At the HSE06+D3(BJ) level, ordered TaSnS3.5Se0.5 (P3m1) shows a calculated E_gap of 0.00 eV.

At the r²SCAN+rVV10 level, GaSb3Se4Te2 (R3m) (+1.6% biaxial strain in the (0001) plane) shows a cell length a of 4.105 angstrom, a c of 57.14 angstrom, a crystal density of 6.010 g/cm³, a nearest-neighbor distance averaged over all atoms of 2.821 angstrom, a shortest bond length from Se to its first coordination sphere of 2.624 angstrom and a maximum first-shell Se–neighbour separation r_max of 2.810 angstrom.

At the r2SCAN level, TaCrSiC3 (P3m1) (fixed TaMoSiC3 cell) (remark: without LO-TO splitting) shows a highest phonon wavenumber at q = 0 (without LO–TO splitting) of 738 1/cm.

According to B3LYP+SOC, ordered Ge0.625Si0.375 (Cm) ((010) in-plane biaxial strain of -1%) has a calculated smallest valence-to-conduction band gap at the same k-point of 1.406 eV, an E_strained − E_unstrained of 2.518 meV atom⁻¹ and an average in-plane stress (σ_xx + σ_yy)/2 (tensile > 0) of -1.823 GPa.

At the PBEsol level, In3AlBi4 (P-4m2) shows a polycrystalline shear modulus in the Voigt-Reuss-Hill approximation of 14.96 GPa, a Hill-averaged Young's modulus of 39.60 GPa, an elastic constant C11 of 59.30 GPa, an elastic constant C12 of 22.70 GPa, an elastic constant C13 of 30.43 GPa and an elastic constant C33 of 50.10 GPa.

At the PBEsol level, Mg5TeSe4 (Immm) shows an atomic volume of 21.3 Å³/atom.

According to rev-vdW-DF2, ordered W0.25Mo0.75 (Cmmm) has an E_form of 0.00 eV per atom.

At the SevenNet-l3i5+D3(BJ) (machine-learned potential) level, BiSbOS2 (P4/nmm) ((001) in-plane biaxial strain of -3%) shows an E_strained − E_unstrained of 21.46 meV atom⁻¹ and an average in-plane stress (σ_xx + σ_yy)/2 (tensile > 0) of -5.826 GPa.